According to r2SCAN+rVV10, a loss peak (mostly the O-H stretch of hydrogen-bonded OH bonded to Si) in the infrared difference spectrum (after less before, reacting groups only, field normal to the surface, 20 cm-1 line width) of the step O-H* + O-SiH3* → (O)2SiH2* + H2 (earlier: SiH3(NiPr2) binds at O-H and loses NiPr2 as HNiPr2) on a-SiO2 (4.1 OH/nm²) (simulation cell of 1.5 nm²) (remark: not checked against measurements; one small patch, and a learned potential made the glass; the product may have lower forms) has an IR int. loss (normalized per cell, height-matched single line) of 16 km/mol. At the r2SCAN+rVV10 level, a loss peak (mostly the O-H stretch of OH bonded to Si) in the infrared difference spectrum (after less before, reacting groups only, field normal to the surface, 20 cm-1 line width) of the step O-H* + SiMe3(NMe2) → O-SiMe3* + HNMe2 on Si(100)-(2×1):H,OH (one of each per dimer, OH at the same end of every dimer in a row) (simulation cell of 1.2 nm²) (remark: not checked against measurements; this method's intensities are noisy on Si and Ge, and weak ones by twofold or more; the product may have lower forms) shows an IR int. loss (normalized per cell, height-matched single line) of 17 km/mol.